Computed values

crystal; system; functional; remark; bond length Si-N [Å]; shortest bond length Si-Pt (to the surface) [Å]; longest bond length Si-Pt (to the surface) [Å]; height above the adsorbate-free surface's top heavy atom [Å]
pristine Pt(111); "Si atom (in C6H14NSi; bonded to N, and to 3 Pt of the surface) of reacted SiH3(NiPr2) (split into C6H14NSi (on Pt) and 3 × H (on Pt)), surface concentration Γ = 0.94 nm⁻²"; r2SCAN+rVV10; other products may be lower; 1.67; 2.26; 2.31; 1.6